Calculated properties

Compound  Symmetry  Case  Method  Remark  Result
tetragonal LaCoNiP2  I-4m2  biaxially strained by +1% in the (001) plane  PBEsol  -  lowest optical-branch frequency at the BZ center (negative for an imaginary mode) 125.5 cm⁻¹
Mg2Cd2STe3  Cm  -1.2% biaxial strain in the (001) plane  r2SCAN  -  lowest optical-branch frequency at the BZ center (negative for an imaginary mode) 32.39 cm⁻¹; mean electronic dielectric constant ε_∞ 5.771; n_avg (long-wavelength limit, mean over directions) 2.402
orthorhombic Mn2Co3Al  Cmmm  -  HSEsol  doubtful  lowest optical-branch frequency at the BZ center (negative for an imaginary mode) 53.01 cm⁻¹
WRuCoPt  Pmmm  -  HSE06  -  lowest optical-branch frequency at the BZ center (negative for an imaginary mode) 84.92 cm⁻¹